First-principles data

compound & space group & case & functional & remark & result \\
\hline
polar orthorhombic (Pca21) Hf0.5Zr0.5O2 with Ti on 6.25% of the cation sites & - & (111) film at -3% biaxial strain, one quasi-random Hf15Zr15Ti2O64 cell, uniform polarization reversal through the tetragonal structure & r2SCAN & the same calculation in r2SCAN+rVV10 missed its lab check; real films switch at far lower fields & E$_{c}$,int from the path's maximum slope, forward direction 10.6 MV/cm; theoretical intrinsic coercivity from the steepest slope of the polarization-reversal path, backward 10.5 MV/cm \\
aqueous conversion of [Ce(C2H4NO2)2(H2O)5]⁺ (tricapped trigonal prismatic, doublet, ligand bound by 2 amine N and 2 carboxyl O) to [Ce(C2H4NO2)2(H2O)4]⁺ (square antiprismatic, doublet, ligand bound by 2 amine N and 2 carboxyl O) & - & balanced by liquid water; ligand, in any protonation state: glycinate & LC-ωPBE-D3(BJ)/SMD//B3LYP-D4 with no outer waters & not checked against measurements & standard Gibbs free energy change at 25 °C -13.2 kJ/mol \\
Si-on-Hf substitutional defect near the amorphous HfO$_{2}$/amorphous InGaZnO$_{4}$ heterointerface & - & 2.5 Å from interface 2 in a-HfO$_{2}$, coordinated by 6 O & HISS & one site in one model; a metastable level in HSE06; the glass itself may hold the carrier; includes a wider rearrangement of the stack; the same calculation in HSE06 missed its lab check & (+2/+1) charge transition level above the VBM of amorphous InGaZnO$_{4}$ 2.58 eV \\
fluorinated monoclinic HfO2(-111), with 18.3 F per nm² & - & ligand transfer F* + SiCl2(CH3)2 → Cl* + SiFCl(CH3)2, which hands Cl to a top Hf atom (originally bonded to 5 F and 3 O), 1.31 nm² cell & r2SCAN+rVV10 & not checked against measurements; the ligand ends on another atom; the starting site has a lower form; the surface is metastable, as it has a lower form & energy of the separated products relative to the separated reactants -0.02 eV \\
the gas-phase dissociative ionization e⁻ + WHCl4 → WCl4⁺ + H + 2 e⁻ & - & - & PBE0-D3(BJ)//ωB97X-D3(BJ) & not checked against measurements & thermodynamic threshold (T = 0 K) 9.93 eV \\
gaseous GeH2(iBu)⁻ & - & singlet, anion of: dihydrido(isobutyl)germanium & ωB97X-D3(BJ) & - & Hirshfeld charge of the germanium atom -0.31 e; Hirshfeld charge on each terminal H atom bonded to the central Ge -0.16 e; Hirshfeld charge on the isobutyl ligand -0.37 e \\
HF$_{2}$⁻-induced splitting of the Si–N bond of the water-solvated silicon nitride cluster Si(OH)$_{3}$-N(SiH$_{3}$)$_{2}$ & - & microsolvated by 3 extra waters, 1 mol/L etchant, associative route & ωB97M-V/SMD//B3LYP-D4 & this method missed its lab check & ΔE$_{el}$(separated reactants → reactant complex) -58.8 kJ/mol; ΔE$_{elec}$ of TS1 (Si-F formation) vs. separated reactants -30.8 kJ/mol; electronic energy of the first intermediate (adduct) relative to the separated reactants -51.6 kJ/mol; relative electronic energy of TS2 (H transfer, separated reactants as zero) -15.8 kJ/mol; E$_{el}$(INT2, adduct) − E$_{el}$(separated reactants) -64.7 kJ/mol; TS3 electronic energy (Si-N bond breaks, vs. free reactants) -57.6 kJ/mol \\
4H-SiC (P63mc) doped with phosphorus to 1.0×10²¹ cm⁻³ (2.08% of the carbon sites) & - & periodically repeated neutral dopants, h site coordinated by 4 Si, r2SCAN lattice constants of the pristine host, site symmetry 3m, no SOC & LAK on r2SCAN geometries & the same calculation in HSE06 missed its lab check; another form is close in energy, and other methods may prefer it & optical effective mass for the same electron doping modeled by a rigid Fermi-level shift in the undoped host 0.443 m0; unscreened free-carrier plasma energy from rigid filling of the undoped host's conduction bands to the same electron concentration 1.77 eV \\
vacuum-separated ZrO$_{2}$ (100) slab containing 6 cation planes and constructed from the antipolar orthorhombic structure (space group Pbca) & - & indexed in a 10.1 × 5.3 × 5.1 Å basis, double-sided H$_{2}$O adsorption, 1 per side per 27 Å² cell & one-shot HSE06 on r2SCAN+rVV10 orbitals and geometries & not checked against measurements & formation energy relative to monoclinic P21/c bulk and gas-phase H$_{2}$O at 0 K 267.1 meV per cation; E(parent bulk) − E(monoclinic P21/c bulk) 54.5 meV per cation \\
one Na atom on free-standing monolayer 1H-MoSe2 with O in place of one Se of the upper face & - & where it lands from above, in a periodic sheet of 81 atoms & r2SCAN+rVV10 & the spin state depends on the k-mesh & HOMO level, with the atom-side vacuum level as zero -3.69 eV; LUMO level, with the atom-side vacuum level as zero -3.59 eV \\
fluorite CaF$_{2}$ & - & Ca-site B & HSE06 & a further charge may be stable; this method missed its lab check & most positive thermodynamically stable charge state 1 e \\
gaseous OsS & - & name: osmium monosulfide & ωB97M-V//ωB97X-D3(BJ) & not checked against measurements; a ground state's spin is unsure & ionization energy (adiabatic) 8.50 eV \\
hydroxylated anatase TiO$_{2}$(001) [4.7 terminal OH nm⁻², 3.1 OH nm⁻² → Cl] & - & cell area 1.28 nm² & RPBE//r2SCAN+rVV10 & - & ΔE$_{vac}$ vs. the unmodified surface (referenced to the potential deep in the slab) 0.68 eV \\
Ti at the Σ3(110) twist GB in bcc Mo & - & with 1.19 solute atoms per square nanometre & RPBE & the same calculation in r2SCAN missed its lab check; the solute's site lies off the boundary plane & ΔE$_{seg}$ of the lowest-energy segregation site vs. the most stable bulk Mo site (negative = favourable) 0.12 eV \\
TiO$_{2}$ in the rutile structure with Ti partially replaced by Zn and W (1 and 1, respectively, in 8 formula units) & - & lowest-energy arrangement identified, zero stress, space group Cm (No. 8) & r2SCAN+rVV10 & not checked against measurements; functionals give different space groups & largest deviation of O from its ideal lattice site 0.17 angstrom \\
polar o-ZrO$_{2}$ co-doped on the cation sublattice with Si (6.25%) and Ce (6.25%) & - & zero pressure, one Zr$_{28}$Si$_{2}$Ce$_{2}$O$_{64}$ SQS & r2SCAN+rVV10 & not checked against measurements & ε$_{∞}$ (mean) 5.10 \\
amorphous InGaZnO$_{4}$ (a-InGaZnO$_{4}$) & - & In atom (bonded to 5 O; 3.87 Å from the defect) at interstitial H (charge -1; as H on metal; nearest metals Zn at 1.6 Å, Ga at 1.8 Å, Ga at 2.7 Å, In at 3.1 Å and Ga at 3.3 Å) & r2SCAN & such values missed their lab check, which had only other elements; a learned potential made the glass; usually not the lowest form at this charge & ¹¹⁵In quadrupole coupling C_Q (eQV_zz/h) -185 MHz; EFG tensor asymmetry 0.28 \\
MeCHO adsorbed on bare θ-TaN(0001), ending in Ta & - & non-dissociative adsorption, θ = 1.12 nm⁻² & r2SCAN+rVV10 & the surface is metastable, as it has a lower form & adsorbate net charge from Bader analysis -1.16 e; adsorbate-induced work function change -0.71 eV \\
reaction SiCl4* → SiCl3* + Cl* on Si-terminated tetragonal MoSi2(112) precovered with 3.2 CH per nm² & - & A = 1.24 nm² & optB88-vdW//rev-vdW-DF2 & the same calculation in rev-vdW-DF2 missed its lab check on clean surfaces' barriers; the saddle is mainly another motion than the bond's breaking & reaction barrier measured from the adsorbed reactant 0.36 eV; reverse activation energy relative to the separately adsorbed products 2.22 eV; transition-state energy referenced to the vapor-phase reactant -0.22 eV; coverage-induced shift of the transition-state energy from its clean-surface value, both relative to the gas phase -0.58 eV \\
amorphous In-Ga-Zn oxide (In:Ga:Zn = 2:1:3) & - & Zn atom (neighbours O at 1.92, 1.94 and 2.00 Å; nearest metal Ga at 2.86 Å; 3.33 Å from the defect) at an O vacancy holding one H (charge 0; as H on metal; the missing O was bonded to 1 In and 3 Zn; nearest metals Zn at 1.9 Å, Zn at 2.2 Å, In at 2.2 Å, Zn at 2.4 Å and Zn at 3.2 Å) & HSE06 on r2SCAN geometries & not checked against measurements; a learned potential made the glass; it may ionize in a larger cell; the isotropic part lacks core polarization; this form is never the stable one in HSE06 & ⁶⁷Zn isotropic hf coupling 87.0 MHz; ⁶⁷Zn hyperfine tensor eigenvalue closest to zero 77.0 MHz; ⁶⁷Zn hyperfine tensor eigenvalue of second-largest magnitude 81.0 MHz; ⁶⁷Zn hyperfine principal value (largest in magnitude) 102 MHz \\
beta-Si3N4 & P63/m & Si on N's site, charge +1, on the N site with 3 Si at 1.73 Å, atom: N with 4 Si at 1.87 to 1.94 Å, 1.9 Å from the defect & HSE06 ΔSCF on r2SCAN geometries & such values missed their lab check & N 1s binding energy shift with respect to the corresponding site in the pristine bulk 2.20 eV; N 1s core-level shift with respect to the site-averaged pristine bulk value 1.90 eV \\
gas-phase intermediate on the protolysis route from TaCl$_{5}$ + N$_{2}$H$_{4}$ to Ta(NH$_{2}$NH)Cl$_{4}$ + HCl & - & spin singlet, having only the reactant's H-N and the product's Ta-N among the reacting bonds & ωB97X-D3(BJ) & - & S$_{rel}$ (298 K, 1 bar, separated reactants as zero) -163.7 J/(mol K); d(Cl–H) of the additional bond between the reactants 1.95 angstrom; MBO(Cl–H) for the additional bond between reactants 1 and 2 0.29; Hirshfeld partial charge summed over the first reactant's atoms -0.34 e \\
amorphous In-Zn oxide (In:Zn = 1:1) & - & In atom (bonded to 6 O at 2.10 to 2.43 Å), defect-free, quenched sample 4 & HSE06 on r2SCAN geometries & such values missed their lab check, which had only other elements; a learned potential made the glass & ¹¹⁵In quadrupole coupling C_Q (eQV_zz/h) -185 MHz \\
amorphous In-Ga-Zn-O (In:Ga:Zn = 1:2:1) & - & In atom (bonded to 5 O; 3.78 Å from the defect) at an O vacancy holding one H (charge +1; as H on metal; the missing O was bonded to 1 In and 2 Ga; nearest metals Ga at 1.8 Å, In at 1.9 Å, Ga at 2.2 Å, Ga at 3.6 Å and Ga at 3.7 Å) & HSE06 on r2SCAN geometries & such values missed their lab check, which had only other elements; a learned potential made the glass; includes a lasting rearrangement of the glass & ¹¹⁵In quadrupole coupling C_Q (eQV_zz/h) 214 MHz \\
intermediate in the aqueous cleavage of the Si-O bond of Si(CH3)2(OH)-OH (a cluster model of a low-k organosilicate) by F⁻ & - & 3 further explicit waters, etchant at 1 mol/L, associative path; at this point: adduct & B3LYP-D4/C-PCM & - & r(Si–O_leaving) 1.720 angstrom; internuclear separation R(Si–F) of the new bond 1.807 angstrom; ∠(new ligand–central atom–leaving group) 87 degrees \\
wurtzite AlN & P63mc & Sn on Al's site, charge +1, no free-carrier scattering, averaged over directions & PBEsol (partly with r2SCAN force constants) + T-matrix and Boltzmann transport & the same calculation in r2SCAN missed its lab check on dopants that give free carriers; the defect's scattering is probably a little low & phonon thermal conductivity at 300 K and a defect density of 1 × 10¹⁷ cm⁻³ 311 W m⁻¹ K⁻¹; κ$_{ph}$ (T = 300 K, n$_{def}$ = 1 × 10¹⁸ cm⁻³) 299 W m⁻¹ K⁻¹; κ$_{L}$ at 300 K with 1 × 10¹⁹ defects/cm³ 241 W m⁻¹ K⁻¹; lattice heat conductivity for 1 × 10²⁰ defects per cubic centimetre at 300 K 125 W m⁻¹ K⁻¹; lattice thermal conductivity (LTC) with 1 × 10^21 defects/cm^3 at T = 300 K 37.9 W m⁻¹ K⁻¹ \\
amorphous Ga-Zn oxide (Ga:Zn = 2:1) & - & O vacancy holding one H (charge 0; as H on metal; the missing O was bonded to 3 Ga; nearest metals Ga at 1.7 Å, Ga at 1.7 Å, Ga at 2.0 Å, Ga at 3.3 Å and Zn at 3.4 Å) & r2SCAN & not checked against measurements; a learned potential made the glass; this form is never the stable one in HSE06 & rms width of the whole ESR spectrum from In, Ga and H hyperfine coupling 123.7 mT; standard deviation σ of the entire In, Ga and H hyperfine pattern in ESR after removing the nucleus with the largest contribution 18.8 mT; normalized participation ratio of the spin density (~170-atom cell) 0.029 \\
adlayer of ZrCp on Si-terminated ZrSi2(021) (axes c < a < b) & - & A = 1.53 nm² & rev-vdW-DF2 & - & surface work function at 5.2 adsorbates/nm² 3.70 eV; mean Bader charge per adsorbate at 5.2 per nm² 0.56 e \\
the reaction NH3* → NH2* + H* on Ru(0001) precovered with 2.5 acac per nm² & - & 1.59 nm² cell, acac: acetylacetonate & r2SCAN+rVV10//rev-vdW-DF2 & the same calculation in rev-vdW-DF2 missed its lab check on clean surfaces' barriers; the barrier may be too high, as the path starts above the reactants' lowest state; the clean surface's cell may differ in width & coverage-induced shift of the transition-state energy from its clean-surface value, both relative to the gas phase 0.26 eV \\
NaCl-type Al$_{0.67}$Sc$_{0.33}$N with 8.33% Mg and 8.33% Hf substitution on the cation sublattice & - & zero pressure, one Al$_{24}$Sc$_{16}$Hf$_{4}$Mg$_{4}$N$_{48}$ SQS & r2SCAN+rVV10 & - & effective coordination number of Hf 5.9; mean interatomic distance from Hf to its bonded neighbors 2.161 angstrom; effective coordination number of N 5.7; mean interatomic distance from N to its bonded neighbors 2.127 angstrom \\
gaseous Ir(OMe)2⁺ & - & singlet, cation of: dimethoxoiridium & ωB97X-D3(BJ) & - & r(Ir-O) (center to ligand) 1.709 angstrom; ∠O–Ir–O 179 degrees \\
O vacancy with added 2 H near the interface of Al2O3 on Si(001) & - & 0.2 Å into the amorphous Al2O3 from interface 1, the upper (001) face of Si against Al2O3 & r2SCAN & one site in one model; this method missed its lab check & Si-H bond distance, charge state 0 1.488 angstrom; harmonic ν(Si-H) at charge state 0 2192 cm-1; fundamental Si-H stretch frequency (anharmonic), charge state 0 2129 cm-1; harmonic ω(Si-D) at charge state 0 1577 cm-1; anharmonic ν(Si-D), q = 0 1544 cm-1 \\